{"formula": "ferroelectric Pca2_1 Hf0.5Zr0.5O2(001) film sandwiched between W(110) electrodes under short-circuit conditions", "case": "8 cation planes thick, ordered alloy, bcc W strained to fit the film, abrupt single-domain model, polarization counted from cubic fluorite, polarized from bottom to top, with one added O atom between cation planes 3 and 4 from the bottom, one per 79 Å², neutral cell", "xc": "PBEsol with a finer k-mesh on r²SCAN+rVV10 geometries", "remark": "not checked against measurements", "E_f of the added O vs. O2 at 0 K (uncorrected) [eV]": 1.31}